First-principles data

We ran r²SCAN on AuSmSb2 (space group P4/nmm, No. 129) and found that its ΔSC (no 4f moments) is 0.10 meV, its London penetration length excluding 4f moments is 49 nm, its superconducting coherence length without 4f magnetic moments is 1100 nm, its Sommerfeld constant γ including the electron-phonon factor (1 + λ) is 5.2 mJ/(K² mol of formula units), its DOS at EF summed over both spin channels is 0.37 per eV per atom and its plasma energy ħω_p is 4.9 eV. We ran r²SCAN on RuTmGe (space group Pnma, No. 62) and found that its ΔSC (no 4f moments) is 0.35 meV, its superconducting gap spread without 4f moments is 32 %, its London penetration length excluding 4f moments is 78 nm, its superconducting coherence length without 4f magnetic moments is 110 nm, its Sommerfeld constant γ including the electron-phonon factor (1 + λ) is 9.0 mJ/(K² mol of formula units) and its DOS at EF summed over both spin channels is 0.80 per eV per atom. We ran r²SCAN on SnPtTb (space group Pnma, No. 62) and found that its ΔSC (no 4f moments) is 0.077 meV, its London penetration length excluding 4f moments is 63 nm, its superconducting coherence length without 4f magnetic moments is 960 nm, its Sommerfeld constant γ including the electron-phonon factor (1 + λ) is 4.7 mJ/(K² mol of formula units), its DOS at EF summed over both spin channels is 0.45 per eV per atom and its plasma energy ħω_p is 3.8 eV. When MgCu2-type dysprosium dialuminide is calculated with r²SCAN, the ΔSC (no 4f moments) is 0.20 meV, the superconducting gap spread without 4f moments is 23 %, the London penetration length excluding 4f moments is 66 nm, the superconducting coherence length without 4f magnetic moments is 260 nm, the Sommerfeld constant γ including the electron-phonon factor (1 + λ) is 7.6 mJ/(K² mol of formula units) and the DOS at EF summed over both spin channels is 0.72 per eV per atom. We ran r²SCAN on Rh2NdP2 (space group P4/nmm, No. 129) and found that its ΔSC (no 4f moments) is 0.35 meV, its superconducting gap spread without 4f moments is 90 %, its London penetration length excluding 4f moments is 69 nm, its superconducting coherence length without 4f magnetic moments is 150 nm, its Sommerfeld constant γ including the electron-phonon factor (1 + λ) is 9.5 mJ/(K² mol of formula units) and its DOS at EF summed over both spin channels is 0.52 per eV per atom. We ran r²SCAN on GaNiNd (space group Pnma, No. 62) and found that its ΔSC (no 4f moments) is 0.16 meV, its superconducting gap spread without 4f moments is 44 %, its London penetration length excluding 4f moments is 89 nm, its superconducting coherence length without 4f magnetic moments is 260 nm, its Sommerfeld constant γ including the electron-phonon factor (1 + λ) is 6.3 mJ/(K² mol of formula units) and its DOS at EF summed over both spin channels is 0.58 per eV per atom. We ran r²SCAN on PrRh3B2 (space group P6/mmm) and found that its ΔSC (no 4f moments) is 1.0 meV, its superconducting gap spread without 4f moments is 73 %, its London penetration length excluding 4f moments is 54 nm, its superconducting coherence length without 4f magnetic moments is 54 nm, its Sommerfeld constant γ including the electron-phonon factor (1 + λ) is 14 mJ/(K² mol of formula units) and its DOS at EF summed over both spin channels is 0.54 per eV per atom. When SnNi2Tm2 (space group P4/mbm, No. 127) is calculated with r²SCAN, the ΔSC (no 4f moments) is 0.025 meV, the London penetration length excluding 4f moments is 54 nm, the superconducting coherence length without 4f magnetic moments is 3000 nm, the Sommerfeld constant γ including the electron-phonon factor (1 + λ) is 8.9 mJ/(K² mol of formula units), the DOS at EF summed over both spin channels is 0.55 per eV per atom and the plasma energy ħω_p is 4.3 eV. We ran r²SCAN on SnIrTm (space group P-62m, No. 189) and found that its ΔSC (no 4f moments) is 0.23 meV, its superconducting gap spread without 4f moments is 170 %, its London penetration length excluding 4f moments is 68 nm, its superconducting coherence length without 4f magnetic moments is 230 nm, its Sommerfeld constant γ including the electron-phonon factor (1 + λ) is 6.9 mJ/(K² mol of formula units) and its DOS at EF summed over both spin channels is 0.61 per eV per atom. When InCuPr (space group P-62m, No. 189) is calculated with r²SCAN, the ΔSC (no 4f moments) is 0.046 meV, the London penetration length excluding 4f moments is 82 nm, the superconducting coherence length without 4f magnetic moments is 1100 nm, the Sommerfeld constant γ including the electron-phonon factor (1 + λ) is 6.3 mJ/(K² mol of formula units), the DOS at EF summed over both spin channels is 0.62 per eV per atom and the plasma energy ħω_p is 2.9 eV. We ran r²SCAN on Ir2TbSi2 (space group I4/mmm, No. 139) and found that its ΔSC (no 4f moments) is 0.018 meV, its London penetration length excluding 4f moments is 51 nm, its superconducting coherence length without 4f magnetic moments is 4800 nm, its Sommerfeld constant γ including the electron-phonon factor (1 + λ) is 6.4 mJ/(K² mol of formula units), its DOS at EF summed over both spin channels is 0.40 per eV per atom and its plasma energy ħω_p is 4.5 eV. When InPr2Ge2 (space group P4/mbm, No. 127) is calculated with r²SCAN, the ΔSC (no 4f moments) is 0.14 meV, the superconducting gap spread without 4f moments is 59 %, the London penetration length excluding 4f moments is 71 nm, the superconducting coherence length without 4f magnetic moments is 520 nm, the Sommerfeld constant γ including the electron-phonon factor (1 + λ) is 7.3 mJ/(K² mol of formula units) and the DOS at EF summed over both spin channels is 0.41 per eV per atom. When TbNiGe3 (space group Cmmm) is calculated with r²SCAN, the ΔSC (no 4f moments) is 0.070 meV, the London penetration length excluding 4f moments is 57 nm, the superconducting coherence length without 4f magnetic moments is 1500 nm, the Sommerfeld constant γ including the electron-phonon factor (1 + λ) is 4.0 mJ/(K² mol of formula units), the DOS at EF summed over both spin channels is 0.24 per eV per atom and the plasma energy ħω_p is 4.2 eV. We ran r²SCAN on OsDyB2 (space group Pnma, No. 62) and found that its ΔSC (no 4f moments) is 0.58 meV, its superconducting gap spread without 4f moments is 47 %, its London penetration length excluding 4f moments is 130 nm, its superconducting coherence length without 4f magnetic moments is 50 nm, its Sommerfeld constant γ including the electron-phonon factor (1 + λ) is 5.2 mJ/(K² mol of formula units) and its DOS at EF summed over both spin channels is 0.34 per eV per atom. We ran r²SCAN on Ru2Sm3Ge4 (space group C2/m, No. 12) and found that its ΔSC (no 4f moments) is 0.056 meV, its London penetration length excluding 4f moments is 85 nm, its superconducting coherence length without 4f magnetic moments is 1000 nm, its Sommerfeld constant γ including the electron-phonon factor (1 + λ) is 12 mJ/(K² mol of formula units), its DOS at EF summed over both spin channels is 0.41 per eV per atom and its plasma energy ħω_p is 2.8 eV. We ran r²SCAN on CoErSi2 (space group Cmcm, No. 63) and found that its ΔSC (no 4f moments) is 0.15 meV, its superconducting gap spread without 4f moments is 56 %, its London penetration length excluding 4f moments is 50 nm, its superconducting coherence length without 4f magnetic moments is 550 nm, its Sommerfeld constant γ including the electron-phonon factor (1 + λ) is 5.8 mJ/(K² mol of formula units) and its DOS at EF summed over both spin channels is 0.42 per eV per atom. When AlNiHo (space group P-62m, No. 189) is calculated with r²SCAN, the ΔSC (no 4f moments) is 0.28 meV, the superconducting gap spread without 4f moments is 31 %, the London penetration length excluding 4f moments is 60 nm, the superconducting coherence length without 4f magnetic moments is 180 nm, the Sommerfeld constant γ including the electron-phonon factor (1 + λ) is 8.8 mJ/(K² mol of formula units) and the DOS at EF summed over both spin channels is 0.79 per eV per atom. We ran r²SCAN on Rh2HoGe2 (space group I4/mmm, No. 139) and found that its ΔSC (no 4f moments) is 0.066 meV, its London penetration length excluding 4f moments is 56 nm, its superconducting coherence length without 4f magnetic moments is 1000 nm, its Sommerfeld constant γ including the electron-phonon factor (1 + λ) is 9.0 mJ/(K² mol of formula units), its DOS at EF summed over both spin channels is 0.54 per eV per atom and its plasma energy ħω_p is 4.2 eV. We ran r²SCAN on Er4Sb3 (space group I-43d, No. 220) and found that its ΔSC (no 4f moments) is 0.18 meV, its superconducting gap spread without 4f moments is 34 %, its London penetration length excluding 4f moments is 100 nm, its superconducting coherence length without 4f magnetic moments is 190 nm, its Sommerfeld constant γ including the electron-phonon factor (1 + λ) is 24 mJ/(K² mol of formula units) and its DOS at EF summed over both spin channels is 0.93 per eV per atom. When Ga3OsTb (space group Pm-3m, No. 221) is calculated with r²SCAN, the ΔSC (no 4f moments) is 0.17 meV, the superconducting gap spread without 4f moments is 63 %, the London penetration length excluding 4f moments is 68 nm, the superconducting coherence length without 4f magnetic moments is 360 nm, the Sommerfeld constant γ including the electron-phonon factor (1 + λ) is 7.4 mJ/(K² mol of formula units) and the DOS at EF summed over both spin channels is 0.41 per eV per atom. We ran r²SCAN on TiPr3Sb5 (space group P6_3/mcm, No. 193) and found that its ΔSC (no 4f moments) is 0.052 meV, its London penetration length excluding 4f moments is 73 nm, its superconducting coherence length without 4f magnetic moments is 1500 nm, its Sommerfeld constant γ including the electron-phonon factor (1 + λ) is 11 mJ/(K² mol of formula units), its DOS at EF summed over both spin channels is 0.38 per eV per atom and its plasma energy ħω_p is 3.3 eV. We ran r²SCAN on Rh3Er2Si (space group R-3m, No. 166) and found that its ΔSC (no 4f moments) is 0.13 meV, its superconducting gap spread without 4f moments is 78 %, its London penetration length excluding 4f moments is 53 nm, its superconducting coherence length without 4f magnetic moments is 560 nm, its Sommerfeld constant γ including the electron-phonon factor (1 + λ) is 10 mJ/(K² mol of formula units) and its DOS at EF summed over both spin channels is 0.49 per eV per atom. We ran r²SCAN on PtMgNd (space group P-62m, No. 189) and found that its ΔSC (no 4f moments) is 0.56 meV, its superconducting gap spread without 4f moments is 30 %, its London penetration length excluding 4f moments is 75 nm, its superconducting coherence length without 4f magnetic moments is 71 nm, its Sommerfeld constant γ including the electron-phonon factor (1 + λ) is 12 mJ/(K² mol of formula units) and its DOS at EF summed over both spin channels is 0.92 per eV per atom. We ran r²SCAN on Ga8Ir3Er3 (space group Immm, No. 71) and found that its ΔSC (no 4f moments) is 0.14 meV, its superconducting gap spread without 4f moments is 45 %, its London penetration length excluding 4f moments is 81 nm, its superconducting coherence length without 4f magnetic moments is 380 nm, its Sommerfeld constant γ including the electron-phonon factor (1 + λ) is 22 mJ/(K² mol of formula units) and its DOS at EF summed over both spin channels is 0.44 per eV per atom.